{"compound": "ordered Ge0.75Si0.25", "space_group": "P3m1", "system": "(0001)-plane biaxial strain: -4.5%", "method": "r2SCAN meta-GGA", "strain energy [meV/atom]": 63.77, "mean in-plane normal stress in the tension-positive convention [GPa]": -11.01}
{"compound": "rhombohedral Al4C3", "space_group": "R-3m", "system": "-2.4% biaxial strain in the (0001) plane", "method": "DFT (PBEsol)", "strain energy [meV/atom]": 19.20, "mean in-plane normal stress in the tension-positive convention [GPa]": -11.68}
{"compound": "graphite (C)", "space_group": "P6_3/mmc", "system": "uniaxial strain ε = -3% along [11-20]", "method": "rev-vdW-DF2", "strain energy [meV/atom]": 26.42, "uniaxial tensile stress (negative in compression) [GPa]": -32.87}
{"compound": "zinc-blende ZnS", "space_group": "F-43m", "system": "+1.5% strain along the [111] axis, no transverse cell relaxation", "method": "Stillinger-Weber (force field)", "strain energy [meV/atom]": 1.411, "uniaxial tensile stress (negative in compression) [GPa]": 1.490}
{"compound": "zinc-blende InP", "space_group": "F-43m", "system": "+2% biaxial strain in the (110) plane, other dimensions held", "method": "vdW-DF-cx", "strain energy [meV/atom]": 9.193, "mean in-plane normal stress in the tension-positive convention [GPa]": 2.815}
{"compound": "CaC2-I", "space_group": "I4/mmm", "system": "+1.5% strain along the [110] axis, no transverse cell relaxation", "method": "PET-OMAD-S (machine-learned potential)", "strain energy [meV/atom]": 1.153, "uniaxial tensile stress (negative in compression) [GPa]": 1.518}
{"compound": "ordered Ga0.5Al0.5Sb", "space_group": "P-4m2", "system": "(001)-plane biaxial strain: +1.5%", "method": "DFT (PBEsol)", "strain energy [meV/atom]": 3.138, "mean in-plane normal stress in the tension-positive convention [GPa]": 1.174}
{"compound": "AlB2P2As", "space_group": "I-4m2", "system": "uniaxial strain ε = +1.5% along [001]", "method": "DFT-LDA", "strain energy [meV/atom]": 2.279, "uniaxial tensile stress (negative in compression) [GPa]": 3.350}
{"compound": "zinc-blende ZnSe", "space_group": "F-43m", "system": "(001)-plane biaxial strain: +0.8%", "method": "DFT (PBEsol)", "strain energy [meV/atom]": 0.606, "mean in-plane normal stress in the tension-positive convention [GPa]": 0.616}
{"compound": "ω-Ti", "system": "under biaxial strain of -1.5% in the (0001) plane, other dimensions fixed", "method": "MEAM (force field)", "strain energy [meV/atom]": 6.968, "mean in-plane normal stress in the tension-positive convention [GPa]": -4.344}
{"compound": "BN", "space_group": "F-43m", "system": "uniaxial strain ε = +3.6% along [001]", "method": "r2SCAN meta-GGA", "strain energy [meV/atom]": 17.55, "uniaxial tensile stress (negative in compression) [GPa]": 27.23}
{"compound": "perovskite CsCdF3", "system": "(001)-plane biaxial strain: +2%", "method": "r2SCAN meta-GGA", "strain energy [meV/atom]": 4.709, "mean in-plane normal stress in the tension-positive convention [GPa]": 2.387}
{"compound": "wurtzite AlN", "space_group": "P6_3mc", "system": "(0001)-plane biaxial strain: -1%", "method": "PET-MAD-S 1.6+D3(BJ) (machine-learned potential)", "strain energy [meV/atom]": 2.989, "mean in-plane normal stress in the tension-positive convention [GPa]": -4.749}
{"compound": "stishovite (SiO2)", "system": "uniaxial strain ε = -1% along [100]", "method": "PET-OMAD-S (machine-learned potential)", "strain energy [meV/atom]": 0.713, "uniaxial tensile stress (negative in compression) [GPa]": -3.112}
{"compound": "D022 TiAl3", "space_group": "I4/mmm", "system": "uniaxial strain ε = -2% along [110]", "method": "MACE-MPA-0 (machine-learned potential)", "strain energy [meV/atom]": 6.000, "uniaxial tensile stress (negative in compression) [GPa]": -6.378}
{"compound": "hexagonal diamond Si", "space_group": "P6_3/mmc", "system": "(10-10)-plane biaxial strain: +1.5%", "method": "r2SCAN meta-GGA", "strain energy [meV/atom]": 6.322, "mean in-plane normal stress in the tension-positive convention [GPa]": 3.286}
{"compound": "B2NP", "space_group": "Amm2", "system": "uniaxial strain ε = -4.5% along [100]", "method": "PBE+D3", "strain energy [meV/atom]": 32.10, "uniaxial tensile stress (negative in compression) [GPa]": -20.60}
{"compound": "2H-SnS2", "space_group": "P-3m1", "system": "-2.25% strain along the [1-100] axis, no transverse cell relaxation", "method": "PBEsol+D3", "strain energy [meV/atom]": 4.728, "uniaxial tensile stress (negative in compression) [GPa]": -3.191}
{"compound": "MgO", "space_group": "Fm-3m", "system": "(001)-plane biaxial strain: -1.5%", "method": "MACE-MPA-0 (machine-learned potential)", "strain energy [meV/atom]": 4.249, "mean in-plane normal stress in the tension-positive convention [GPa]": -4.891}
{"compound": "LiC", "space_group": "Immm", "system": "(001)-plane biaxial strain: +0.8%", "method": "PET-OMAD-S+D3(BJ) (machine-learned potential)", "strain energy [meV/atom]": 0.566, "mean in-plane normal stress in the tension-positive convention [GPa]": 1.033}
{"compound": "GaBAsSb", "space_group": "R3m", "system": "+2.4% biaxial strain in the (0001) plane", "method": "MACE-MPA-0 (machine-learned potential)", "strain energy [meV/atom]": 10.67, "mean in-plane normal stress in the tension-positive convention [GPa]": 3.255}
{"compound": "CuAu-ordered GaAlN2", "space_group": "P-4m2", "system": "+1% biaxial strain in the (001) plane, other dimensions held", "method": "PBE+D3", "strain energy [meV/atom]": 2.577, "mean in-plane normal stress in the tension-positive convention [GPa]": 4.098}
{"compound": "SnSi5", "space_group": "I-4m2", "system": "(001)-plane biaxial strain: -3%", "method": "PET-MAD-S 1.6 (machine-learned potential)", "strain energy [meV/atom]": 16.96, "mean in-plane normal stress in the tension-positive convention [GPa]": -4.207}
{"compound": "HfSiC2", "space_group": "R3m", "system": "-0.5% biaxial strain in the (0001) plane", "method": "DFT (PBEsol)", "strain energy [meV/atom]": 0.810, "mean in-plane normal stress in the tension-positive convention [GPa]": -1.716}
{"compound": "zinc-blende GaAs", "system": "uniaxial strain ε = -1.2% along [110]", "method": "PET-OMat-S (machine-learned potential)", "strain energy [meV/atom]": 1.128, "uniaxial tensile stress (negative in compression) [GPa]": -1.252}
{"compound": "ordered Mg0.5Zn0.5O", "space_group": "P3m1", "system": "(0001)-plane biaxial strain: +1.5%", "method": "MACE-MPA-0 (machine-learned potential)", "strain energy [meV/atom]": 3.351, "mean in-plane normal stress in the tension-positive convention [GPa]": 2.824}
{"compound": "cubic Rb2Se", "system": "(001)-plane biaxial strain: -0.75%", "method": "r2SCAN meta-GGA", "strain energy [meV/atom]": 0.453, "mean in-plane normal stress in the tension-positive convention [GPa]": -0.210}
{"compound": "cooperite (PtS)", "system": "uniaxial strain ε = +3% along [001]", "method": "DFT (PBEsol)", "strain energy [meV/atom]": 9.367, "uniaxial tensile stress (negative in compression) [GPa]": 5.561}
{"compound": "Si2GeSn", "space_group": "P-4m2", "system": "-1.5% biaxial strain in the (001) plane, other dimensions held", "method": "DFT (PBE)", "strain energy [meV/atom]": 5.605, "mean in-plane normal stress in the tension-positive convention [GPa]": -2.386}
{"compound": "NaSbF6", "space_group": "Fm-3m", "system": "uniaxial strain ε = +3% along [111]", "method": "DFT (PBEsol)", "strain energy [meV/atom]": 0.196, "uniaxial tensile stress (negative in compression) [GPa]": 0.277}
{"compound": "LiBGeO4", "space_group": "I-4", "system": "(001)-plane biaxial strain: -0.8%", "method": "PET-OMat-S (machine-learned potential)", "strain energy [meV/atom]": 0.496, "mean in-plane normal stress in the tension-positive convention [GPa]": -0.960}
{"compound": "rock-salt SrSe", "space_group": "Fm-3m", "system": "-1.2% biaxial strain in the (001) plane", "method": "optB88-vdW", "strain energy [meV/atom]": 3.487, "mean in-plane normal stress in the tension-positive convention [GPa]": -1.506}